First-principles data

Compound & System & Method & Remark & Vibrational frequency in the harmonic approximation [cm⁻¹] \\
\hline
SiO$_2$(101) (α-cristobalite, 4.9 single silanols/nm²) & gain peak (mostly the bend of CH bonded to two C and Ir) in the infrared difference spectrum (after less before, reacting groups only, field normal to the surface, 20 cm-1 line width) of the step O-H* + Ir(MeCp)(chd) → O-Ir(chd)* + MeCpH (chd = 1,3-cyclohexadiene), supercell cross-section 1.6 nm² & r2SCAN+rVV10 & such values missed their lab check in r2SCAN+rVV10; the product may have lower forms & 1084 \\